Calculated properties

Calculations on the reaction 2 N (adatoms) → N2(g) (desorption of a group V dimer) at two adatoms in neighbouring hollows (bare N and bare N) on clean GaN(0001) with N adatoms, strained by −3.0% in its plane (not counting the cost of moving one adatom there from the 2×2 pattern, 0.99 nm² cell) with transition-state theory on RPBE//r2SCAN+rVV10 (remark: not checked against measurements; a spin crossing wasn't calculated; its electronic state is in doubt; the forward barrier counts from a state in which a bond has already changed) yield a log10 k (s⁻¹) for barrier crossing starting from an intermediate, 700 °C of -1.3, a log10 k (s⁻¹) for barrier crossing starting from an intermediate, 900 °C of 1.3 and a log10 k (s⁻¹) for barrier crossing starting from an intermediate, 1100 °C of 3.2.

Calculations on the aqueous oxidation of the Ge-H bond of GeH3-H by H2O2 with NH3 (3 further explicit waters, etchant at 1 mol/L, its parts already together, one-step oxidation) with DLPNO-CCSD(T)/CBS//B3LYP-D4 plus ωB97M-V/SMD solvation (remark: this method missed its lab check) yield a ΔG(separated reactants → reactant complex) at 25 °C of 25.8 kJ/mol, a G$_{TS}$ − G$_{reactants}$ (separated reactants) for forming Ge-O and H-O, breaking Ge-H and O-O and transferring H, at 25 °C of 141.8 kJ/mol and a ΔG of the product complex vs. separated reactants (25 °C) of -344.7 kJ/mol.

Calculations on the gas-phase protolysis WHCl4 + H2 → WH2Cl3 + HCl with transition-state theory with Eckart tunneling on PW6B95-D3(BJ)//ωB97X-D3(BJ) (ωB97X-V for some structures) (remark: the same calculation in ωB97M-V missed its lab check on rates; strong spin-orbit coupling is left out) yield a common logarithm of the high-pressure limiting rate coefficient in cm³ molecule⁻¹ s⁻¹ at 100 °C of -25.3, a common logarithm of the high-pressure limiting rate coefficient in cm³ molecule⁻¹ s⁻¹ at 200 °C of -22.5, a common logarithm of the high-pressure limiting rate coefficient in cm³ molecule⁻¹ s⁻¹ at 300 °C of -20.6 and a common logarithm of the high-pressure limiting rate coefficient in cm³ molecule⁻¹ s⁻¹ at 400 °C of -19.3.

With transition-state theory on HSE06-D3(BJ)//r2SCAN+rVV10, we obtain for the reaction O-Ge(OMe)3* + H2O → O-Ge(OH)(OMe)2* + MeOH (co-reactant's ligand exchange; following O-H* + Ge(OMe)4 → O-Ge(OMe)3* + MeOH; the grafted Ge is bonded to one O of the surface) on α-cristobalite SiO2(101) with 4.9 single silanols per nm² (1.63 nm² cell) (remark: r2SCAN+rVV10 missed its lab check on barriers; a higher saddle may lie on the way) a log10(k/s⁻¹) from the adsorbed state at 300 °C of 5.1 and a log10(k/s⁻¹) from the adsorbed state at 400 °C of 6.3.

With r²SCAN, we obtain for C on O's site next to N on O's site in monoclinic ZrO2 (P21/c) (charge +3, at a 3-fold site of O, C1 symmetry, local vibrational mode: the only one, mainly a stretch of N-C) (remark: its lab check passed, but had no case like this) an ω$_{harm}$ of 2083 cm⁻¹, a harmonic vibrational frequency with the defect's ¹⁴N replaced by ¹⁵N of 2051 cm⁻¹ and a harmonic wavenumber ν̃ with the defect's carbon-12 atom replaced by carbon-13 of 2039 cm⁻¹.

With transition-state theory on RPBE with r2SCAN+rVV10's prefactor, we obtain for Sn/Ir(100), single adatom at a close-packed step (remark: the same calculation in r2SCAN+rVV10 missed its lab check on barriers) a step-edge diffusion hop rate per path along the lower side of the step at 25 °C of 22000 s⁻¹, a step-edge diffusion hop rate per path along the lower side of the step at 100 °C of 970000 s⁻¹, a step-edge diffusion hop rate per path along the lower side of the step at 250 °C of 7.2e+07 s⁻¹ and a step-edge diffusion hop rate per path along the lower side of the step at 400 °C of 7.8e+08 s⁻¹.

Calculations on 12.5 cat% Y-doped polar orthorhombic HfO$_{2}$ (Pca21) with charge-compensating vacancies on 3.12% of the oxygen sites and dopants sequentially filling neighboring cation layers perpendicular to the c axis (stress-free, Hf28Y4O62 cell, uniform polarization reversal with the polar and spacer layers swapping roles) with r²SCAN (remark: the same calculation in r2SCAN+rVV10 missed its lab check; a more distorted form of the stress-free polar phase is lower; real films switch at far lower fields) yield an intrinsic E$_{c}$ from the steepest slope of the path (forward) of 9.6 MV/cm and an E$_{c}$,int from the path's maximum slope, backward direction of 7.4 MV/cm.

Calculations on near-interface O_C in SiO$_{2}$/4H-SiC (polar faces) (0.5 Å into the 4H-SiC from interface 1, the Si face, (0001), of 4H-SiC against SiO2, at a site bonded to 4 Si) with r²SCAN (remark: one site in one model; its depth differs with its charge; the same calculation in HSE06 missed its lab check) yield a (+2/+1) charge transition level above the VBM of 4H-SiC of 1.06 eV and a (+1/0) charge transition level above the VBM of 4H-SiC of 1.64 eV.

With rev-vdW-DF2, we obtain for the band of the Rh-O stretch of O bonded to Mo and Rh (2 modes per cell) at the reacting site after the step MoO2Cl2 → MoO2Cl* + Cl* on bare Rh(111) (1.0 nm² cell) (remark: such values missed their lab check in r2SCAN+rVV10; the product may have lower forms) an intensity-weighted mean harmonic frequency of 352 cm⁻¹.

With binary-encounter-Bethe (BEB) theory on G0W0 levels//ωB97X-D3(BJ), we obtain for gaseous GeFBr2 (name: dibromofluorogermyl radical) (remark: not checked against measurements) a total ionization cross section at an incident electron energy of 10 eV of 0.0177 Å², a total ionization cross section at an incident electron energy of 12 eV of 0.389 Å², a total ionization cross section at an incident electron energy of 15 eV of 2.18 Å², a total ionization cross section at an incident electron energy of 20 eV of 5.18 Å², a total ionization cross section at an incident electron energy of 30 eV of 9.03 Å² and a total ionization cross section at an incident electron energy of 50 eV of 11.9 Å².

Calculations on a Pca2_1 HfO$_{2}$(001) ferroelectric capacitor with Co-terminated CoSi$_{2}$(001) electrodes under short-circuit boundary conditions (8 cation planes thick, fluorite-type CoSi2 strained to fit the film, abrupt single-domain model, polarization counted from cubic fluorite) with LDA on r2SCAN+rVV10 geometries (remark: the same calculation in HSE06 missed its lab check; the electrode is strained by up to 5.6%) yield a p-type SBH (polarization into the interface) of 1.38 eV.

With r²SCAN, we obtain for MgF$_{2}$ (magnesium difluoride) (#136) (rutile-type structure, in shear on (010) along [001], other stresses relaxed) an energy increase ΔE relative to the unsheared crystal at 38.5% shear strain of 242.2 meV per atom, an energy increase ΔE relative to the unsheared crystal at 40.2% shear strain of 260.6 meV per atom and an energy increase ΔE relative to the unsheared crystal at 42% shear strain of 278.8 meV per atom.

Calculations on an O atom (neighbours Ga at 1.98 Å (which has 5 O), In at 2.07 Å (4 O), In at 2.08 Å (5 O); 3.18 Å from the defect) at an O vacancy (charge +2; the missing O was bonded to 2 In, 1 Ga and 1 Zn; nearest metals In at 2.3 Å, Zn at 2.5 Å, In at 3.0 Å, Ga at 3.3 Å and Ga at 3.4 Å) in amorphous InGaZnO$_{4}$ quenched at 270 K/ps with r2SCAN with a full core hole (remark: such values missed their lab check; a learned potential made the glass; includes a lasting rearrangement of the glass) yield a defect-induced shift of the same atom's O K-edge onset of -0.56 eV and an O K-edge XANES centroid shift (same atom, with defect minus without) of 0.17 eV.

Calculations on SiH$_{3}$ adsorbed on a silicon-terminated Mo$_{3}$Si(110) slab precovered with 8.9 chlorine atoms per nm² (1.35 nm² cell) with r2SCAN+rVV10//rev-vdW-DF2 (remark: the same calculation in rev-vdW-DF2 missed its lab check on clean surfaces; the layer rearranges into a higher form than its reference, and a lower one may exist) yield an E$_{form}$ using SiH$_{4}$ gas and H$_{2}$ gas as references of 0.60 eV and a change in adsorbate binding energy from the clean surface (positive = weakened, negative = strengthened) of 1.91 eV.

With B3LYP-D4/C-PCM with 12 explicit outer waters, we obtain for the monocation [Pb(C$_{6}$H$_{5}$O$_{2}$)(H$_{2}$O)$_{2}$]⁺ in water solution (seesaw, singlet, ligand bound by 1 phenolic O and 1 phenolic OH, protonated at coordinated phenolic O; ligand, in any protonation state: catecholate) an average Pb–O_phenol distance of 2.321 Å, a mean bond length from Pb to the ligand's phenolic OH of 2.542 Å, a d$_{avg}$(Pb–OH₂) of 2.533 Å, a count of donated hydrogen bonds to outer-sphere water of 5 and a number of hydrogen bonds accepted from outer-sphere water molecules of 4.

Calculations on the reaction Ru(C6H6)(chd)* → Ru(cyclo[CH2CHCHCHCHCH])(C6H6)* + H* on Al-terminated RuAl(100) precovered with 16.1 H per nm² (1.61 nm² cell, chd: 1,3-cyclohexadiene) with rev-vdW-DF2 (remark: this method missed its lab check on clean surfaces' barriers; DFT didn't follow the whole path) yield a barrier height from the adsorbed reactant to the transition state of 1.94 eV.